Calculated properties

* peroxide center from intrinsic hole trapping (q = +2) in InGaZnO4 quenched to the amorphous state at 3 K/ps, charge +2, as a peroxide ion, with O bonded to Zn at 2.23 Å, In at 2.26 Å, In at 2.30 Å, and O bonded to Ga at 1.97 Å, Zn at 2.12 Å, Zn at 2.41 Å: r2SCAN meta-GGA (remark: a learned potential made the glass) O–O bond length 1.498 angstrom, highest harmonic vibrational frequency of the defect atoms (host fixed) 824 cm⁻¹, average partial charge of that oxygen from Bader analysis -0.70 e